{"formula": "decomposition of surface-bound Rh(CH2CHCH2)3 to surface-bound Rh(CH2CHCH2)2(CH2CHCH) and H on Rh(211) with 7.9 coadsorbed NH per nm²", "case": "1.78 nm² cell", "xc": "optB88-vdW//rev-vdW-DF2", "remark": "the same calculation in rev-vdW-DF2 missed its lab check on clean surfaces' barriers; the layer rearranges into a higher form than its reference, and a lower one may exist; the barrier may be too low, as DFT didn't follow the whole path; it binds differently on the clean surface", "transition-state destabilization relative to the clean surface, both energies referenced to the gas (positive = less stable) [eV]": 3.04}
{"formula": "splitting of surface-bound TaF5 into adsorbed TaF4 and one fluorine adatom on the silicon-terminated (10-12) face of TaSi2 precovered with 6.5 iodine atoms per square nanometer", "case": "1.53 nm² cell", "xc": "optB88-vdW//rev-vdW-DF2", "remark": "the same calculation in rev-vdW-DF2 missed its lab check on clean surfaces' barriers; the search may have missed a lower arrangement of the layer; it binds differently on the clean surface", "transition-state destabilization relative to the clean surface, both energies referenced to the gas (positive = less stable) [eV]": 1.27}
{"formula": "step CH3CH2I* → CH3CHI* + H* on DMPD-precovered Ru(0001) (1.3 DMPD/nm²)", "case": "1.59 nm² cell, dmpd: 2,4-dimethylpentadienyl", "xc": "RPBE//rev-vdW-DF2", "remark": "only an estimate, as no saddle converged; the clean surface's cell may differ in width; the clean surface's value is doubtful; further bonds break past the saddle", "transition-state destabilization relative to the clean surface, both energies referenced to the gas (positive = less stable) [eV]": 0.93}
{"formula": "reaction CH3CH2OH* + Cl* → CH3CH2O* + HCl* on Mo(110) precovered with 8.0 Cl per nm²", "case": "1.12 nm² cell", "xc": "RPBE//rev-vdW-DF2", "remark": "the barrier may be too high, as the path starts above the reactants' lowest state; the layer rearranges into a higher form than its reference, and a lower one may exist; it binds differently on the clean surface", "transition-state destabilization relative to the clean surface, both energies referenced to the gas (positive = less stable) [eV]": 1.71}
{"formula": "the reaction Si2H6* → 2 SiH3* on Co/Si-terminated CoSi(100) precovered with 1.9 (Cp) per nm²", "case": "1.56 nm² cell", "xc": "RPBE//rev-vdW-DF2", "remark": "the clean surface's value is doubtful; the clean surface's cell may differ in width", "transition-state destabilization relative to the clean surface, both energies referenced to the gas (positive = less stable) [eV]": 0.19}
{"formula": "the reaction CH3OH* → CH2OH* + H* on Ir(211) precovered with 1.6 hfac per nm²", "case": "1.82 nm² cell, hfac: hexafluoroacetylacetonate", "xc": "r²SCAN+rVV10//rev-vdW-DF2", "remark": "the same calculation in rev-vdW-DF2 missed its lab check on clean surfaces' barriers; the clean surface's cell may differ in width", "transition-state destabilization relative to the clean surface, both energies referenced to the gas (positive = less stable) [eV]": -0.52}
{"formula": "MoF5(ads) → MoF4(ads) + F(ads) on tetragonal MoSi2(112) (Si termination, F precoverage 14.5 nm⁻²)", "case": "1.24 nm² cell", "xc": "optB88-vdW//rev-vdW-DF2", "remark": "the same calculation in rev-vdW-DF2 missed its lab check on clean surfaces' barriers; the layer has a lower arrangement that the search missed; the surface itself rearranges; counts from the reactant's rearranged layer; the top may be too high, as its layer is in a higher form than the reactant's; may include a further rebuilding of the surface; it binds differently on the clean surface", "transition-state destabilization relative to the clean surface, both energies referenced to the gas (positive = less stable) [eV]": 3.33}